DFT results

Compound, Case, Functional, Remark, Result
non-crystalline In–Ga–Zn oxide with [In]:[Ga]:[Zn] = 2:1:3, "O atom (bonded to 2 Ga and 1 Zn at 1.82 to 2.00 Å), non-defective cell, melt-quench realization 5", DFT (r2SCAN), such values missed their lab check; a learned potential made the glass, electric quadrupole coupling constant C_Q of the O-17 nucleus 4.28 MHz; EFG tensor asymmetry 0.30
non-crystalline In–Ga–Zn oxide with [In]:[Ga]:[Zn] = 3:2:1, "O atom (bonded to 1 In and 2 Ga at 1.91 to 2.26 Å), non-defective cell, melt-quench realization 8", DFT (r2SCAN), such values missed their lab check; a learned potential made the glass, electric quadrupole coupling constant C_Q of the O-17 nucleus 5.61 MHz; EFG tensor asymmetry 0.37
amorphous In-Ga-Zn oxide (In:Ga:Zn = 1:4:1), "O atom (bonded to 1 In and 2 Ga at 1.86 to 2.18 Å), defect-free, quenched sample 3", DFT (r2SCAN), such values missed their lab check; a learned potential made the glass, electric quadrupole coupling constant C_Q of the O-17 nucleus 4.56 MHz; EFG tensor asymmetry 0.17
amorphous In-Ga mixed oxide with a molar In-to-Ga ratio of 1:1, "O atom (bonded to 1 In and 2 Ga at 1.83 to 2.24 Å) (the higher in coupling of 2 such), non-defective cell, melt-quench realization 7", DFT (r2SCAN), such values missed their lab check; a learned potential made the glass, electric quadrupole coupling constant C_Q of the O-17 nucleus 5.36 MHz; EFG tensor asymmetry 0.58
amorphous In-Ga mixed oxide with a molar In-to-Ga ratio of 2:1, "O atom (bonded to 1 In and 2 Ga; 3.23 Å from the defect) at interstitial H (charge -1; as a hydroxyl; nearest metals In at 2.6 Å, In at 2.6 Å, In at 2.6 Å, Ga at 2.8 Å and In at 2.9 Å)", LAK on r²SCAN geometries, "such values missed their lab check; a learned potential made the glass; it may ionize in a larger cell; metals trap two of the electrons, and in HSE06 such forms are almost never as stable as charge +1", electric quadrupole coupling constant C_Q of the O-17 nucleus 4.58 MHz
amorphous In-Ga mixed oxide with a molar In-to-Ga ratio of 3:1, "O atom (bonded to 3 In; 3.10 Å from the defect) at an O vacancy holding two H (charge 0; as two H on metals; the missing O was bonded to 3 In and 1 Ga; nearest metals In at 2.1 Å, Ga at 2.2 Å, In at 2.3 Å, In at 2.4 Å and In at 3.3 Å)", DFT (r2SCAN), such values missed their lab check; a learned potential made the glass, electric quadrupole coupling constant C_Q of the O-17 nucleus 4.86 MHz; EFG tensor asymmetry 0.75
amorphous Ga-Zn mixed oxide with a molar Ga-to-Zn ratio of 1:2, "O atom (bonded to 1 Ga and 3 Zn; 3.40 Å from the defect) at an O vacancy (charge 0; the missing O was bonded to 1 Ga and 3 Zn; nearest metals Zn at 1.5 Å, Ga at 1.7 Å, Zn at 2.2 Å, Zn at 2.2 Å and Zn at 3.3 Å)", DFT (r2SCAN), such values missed their lab check; a learned potential made the glass, electric quadrupole coupling constant C_Q of the O-17 nucleus 3.52 MHz; EFG tensor asymmetry 0.49
amorphous In-Ga mixed oxide with a molar In-to-Ga ratio of 1:2, "O atom (bonded to 2 In and 1 Ga; 2.82 Å from the defect) at an O vacancy (charge 0; the missing O was bonded to 1 In and 2 Ga; nearest metals In at 1.7 Å, Ga at 1.8 Å, Ga at 2.8 Å, Ga at 3.1 Å and In at 3.3 Å)", HSE06 on r²SCAN geometries, such values missed their lab check; a learned potential made the glass; includes a lasting rearrangement of the glass, electric quadrupole coupling constant C_Q of the O-17 nucleus 6.55 MHz
amorphous Ga-Zn mixed oxide with a molar Ga-to-Zn ratio of 1:5, "O atom (bonded to 4 Zn; 3.36 Å from the defect) at an O vacancy holding one H (charge +1; as H on metal; the missing O was bonded to 1 Ga and 3 Zn; nearest metals Zn at 1.9 Å, Ga at 2.0 Å, Zn at 2.0 Å, Zn at 2.4 Å and Zn at 3.1 Å)", DFT (r2SCAN), such values missed their lab check; a learned potential made the glass, electric quadrupole coupling constant C_Q of the O-17 nucleus -1.20 MHz; EFG tensor asymmetry 0.75
amorphous In-Ga-Zn oxide (In:Ga:Zn = 5:1:3), "O atom (bonded to 1 In, 1 Ga and 1 Zn; to 1 In and 2 Zn without the defect; 1.63 Å from the defect) at interstitial H (charge -1; as a hydroxyl; nearest metals Zn at 2.3 Å, In at 2.6 Å, Ga at 2.8 Å, In at 2.9 Å and Zn at 3.0 Å)", DFT (r2SCAN), "such values missed their lab check; a learned potential made the glass; it may ionize in a larger cell; metals trap two of the electrons, and in HSE06 such forms are almost never as stable as charge +1; the sign means little, as η is near 1", electric quadrupole coupling constant C_Q of the O-17 nucleus -2.21 MHz; EFG tensor asymmetry 0.97
amorphous Ga2O3, "O atom (bonded to 3 Ga; 3.47 Å from the defect) at an O vacancy holding one H (charge +1; as H on metal; the missing O was bonded to 3 Ga; nearest metals Ga at 1.8 Å, Ga at 2.1 Å, Ga at 2.4 Å, Ga at 3.2 Å and Ga at 3.5 Å)", HSE06 on r²SCAN geometries, such values missed their lab check; a learned potential made the glass, electric quadrupole coupling constant C_Q of the O-17 nucleus 4.85 MHz
amorphous In-Zn mixed oxide with a molar In-to-Zn ratio of 2:1, "O atom (bonded to 4 In at 2.09 to 2.27 Å), non-defective cell, melt-quench realization 4", HSE06 on r²SCAN geometries, such values missed their lab check; a learned potential made the glass, electric quadrupole coupling constant C_Q of the O-17 nucleus -2.73 MHz
amorphous In-Zn mixed oxide with a molar In-to-Zn ratio of 1:3, "O atom (bonded to 1 In and 3 Zn at 1.98 to 2.12 Å), non-defective cell, melt-quench realization 7", HSE06 on r²SCAN geometries, such values missed their lab check; a learned potential made the glass, electric quadrupole coupling constant C_Q of the O-17 nucleus 2.96 MHz
non-crystalline InGaZnO4 formed by cooling at 270 kelvin per picosecond, "O atom (bonded to 2 In and 2 Zn; 3.50 Å from the defect) at an O vacancy with one H 4.6 Å away (charge +1; as H on metal; the missing O was bonded to 1 In and 3 Zn; the metals nearest to the vacant site are Zn at 1.9 Å, Zn at 2.3 Å, In at 2.6 Å, Zn at 2.9 Å and Ga at 3.2 Å)", HSE06 on r²SCAN geometries, such values missed their lab check; a learned potential made the glass; includes a lasting rearrangement of the glass, electric quadrupole coupling constant C_Q of the O-17 nucleus 5.10 MHz
amorphous In-Zn mixed oxide with a molar In-to-Zn ratio of 1:2, "O atom (bonded to 2 In and 2 Zn; 2.81 Å from the defect) at an O vacancy holding one H (charge +1; as H on metal; the missing O was bonded to 2 In and 2 Zn; nearest metals Zn at 2.0 Å, In at 2.1 Å, Zn at 2.1 Å, In at 2.5 Å and Zn at 2.9 Å)", LAK on r²SCAN geometries, such values missed their lab check; a learned potential made the glass, electric quadrupole coupling constant C_Q of the O-17 nucleus -2.38 MHz
amorphous In-Ga mixed oxide with a molar In-to-Ga ratio of 1:5, "O atom (bonded to 1 In and 2 Ga; 3.29 Å from the defect) at an O vacancy (charge 0; the missing O was bonded to 3 Ga; nearest metals Ga at 1.5 Å, Ga at 1.6 Å, Ga at 2.1 Å, Ga at 3.3 Å and Ga at 3.4 Å)", DFT (r2SCAN), such values missed their lab check; a learned potential made the glass, electric quadrupole coupling constant C_Q of the O-17 nucleus 5.16 MHz; EFG tensor asymmetry 0.26
non-crystalline In–Ga–Zn oxide with [In]:[Ga]:[Zn] = 1:3:6, "O atom (bonded to 1 Ga and 3 Zn; 2.46 Å from the defect) at an O vacancy with one H 4.0 Å away (charge -1; as H on metal; the missing O was bonded to 2 Ga and 2 Zn; the metals nearest to the vacant site are Ga at 1.3 Å, Zn at 1.8 Å, Zn at 2.0 Å, Zn at 3.1 Å and Ga at 3.6 Å)", HSE06 on r²SCAN geometries, "such values missed their lab check; a learned potential made the glass; metals trap two of the electrons, and in HSE06 such forms are almost never as stable as charge +1; includes a lasting rearrangement of the glass", electric quadrupole coupling constant C_Q of the O-17 nucleus 1.18 MHz
non-crystalline In–Ga–Zn oxide with [In]:[Ga]:[Zn] = 10:1:1, "O atom (bonded to 3 In and 1 Ga; 2.55 Å from the defect) at an O vacancy with one H 3.3 Å away (charge -1; as H on metal; the missing O was bonded to 2 Ga and 1 Zn; the metals nearest to the vacant site are Ga at 1.6 Å, In at 2.0 Å, Ga at 2.2 Å, Zn at 3.3 Å and In at 3.7 Å)", LAK on r²SCAN geometries, "such values missed their lab check; a learned potential made the glass; it may ionize in a larger cell; metals trap two of the electrons, and in HSE06 such forms are almost never as stable as charge +1; includes a lasting rearrangement of the glass", electric quadrupole coupling constant C_Q of the O-17 nucleus 3.52 MHz
amorphous Ga-Zn mixed oxide with a molar Ga-to-Zn ratio of 5:1, "O atom (neighbours Ga at 1.82 Å (which has 4 O), Ga at 1.90 Å (3 O), Zn at 1.98 Å (4 O); 2.97 Å from the defect) at an O vacancy with one H 2.1 Å away (charge -1; as H on metal; the missing O was bonded to 3 Ga; the metals nearest to the vacant site are Ga at 1.5 Å, Ga at 1.6 Å, Ga at 2.1 Å, Ga at 3.2 Å and Zn at 3.3 Å)", HSE06 on r²SCAN geometries, such values missed their lab check; a learned potential made the glass; metals trap two of the electrons, electric quadrupole coupling constant C_Q of the O-17 nucleus 5.39 MHz; EFG tensor asymmetry 0.34
amorphous In-Zn mixed oxide with a molar In-to-Zn ratio of 1:1, "O atom (bonded to 2 In and 2 Zn; 2.94 Å from the defect) at an O vacancy holding one H (charge +1; as H on metal; the missing O was bonded to 3 In; nearest metals In at 1.9 Å, In at 2.3 Å, In at 2.6 Å, Zn at 3.3 Å and Zn at 3.3 Å)", DFT (r2SCAN), such values missed their lab check; a learned potential made the glass; includes a lasting rearrangement of the glass, electric quadrupole coupling constant C_Q of the O-17 nucleus 2.02 MHz; EFG tensor asymmetry 0.54
non-crystalline In–Ga–Zn oxide with [In]:[Ga]:[Zn] = 3:1:1, "O atom (bonded to 2 In and 1 Ga; 2.95 Å from the defect) at an O vacancy holding two H (charge +2; as one H on metal and a hydroxyl; the missing O was bonded to 3 In and 1 Zn; nearest metals In at 2.1 Å, In at 2.2 Å, Zn at 2.7 Å, In at 2.7 Å and Zn at 2.9 Å)", DFT (r2SCAN), "such values missed their lab check; a learned potential made the glass; the sign means little, as η is near 1", electric quadrupole coupling constant C_Q of the O-17 nucleus -3.69 MHz; EFG tensor asymmetry 0.92
amorphous Ga-Zn mixed oxide with a molar Ga-to-Zn ratio of 2:1, "O atom (bonded to 3 Ga and 1 Zn; 3.74 Å from the defect) at an O vacancy holding two H (charge 0; as two H on metals; the missing O was bonded to 2 Ga and 1 Zn; nearest metals Ga at 1.7 Å, Ga at 1.9 Å, Zn at 2.0 Å, Zn at 3.0 Å and Ga at 3.1 Å)", HSE06 on r²SCAN geometries, such values missed their lab check; a learned potential made the glass, electric quadrupole coupling constant C_Q of the O-17 nucleus 2.17 MHz
non-crystalline In–Ga–Zn oxide with [In]:[Ga]:[Zn] = 2:3:1, "O atom (neighbours Ga at 1.83 Å (which has 4 O), Zn at 1.96 Å (4 O), In at 2.13 Å (6 O); 2.18 Å from the defect) at an O vacancy holding one H (charge +1; as H on metal; the missing O was bonded to 1 In, 2 Ga and 1 Zn; nearest metals Ga at 2.0 Å, Zn at 2.1 Å, In at 2.3 Å, Ga at 2.4 Å and Ga at 3.4 Å)", DFT (r2SCAN), such values missed their lab check; a learned potential made the glass; includes a lasting rearrangement of the glass, electric quadrupole coupling constant C_Q of the O-17 nucleus 4.63 MHz; EFG tensor asymmetry 0.82
amorphous In-Zn mixed oxide with a molar In-to-Zn ratio of 5:1, "O atom (bonded to 3 In at 2.08 to 2.12 Å), non-defective cell, melt-quench realization 6", DFT (r2SCAN), such values missed their lab check; a learned potential made the glass, electric quadrupole coupling constant C_Q of the O-17 nucleus 4.07 MHz; EFG tensor asymmetry 0.61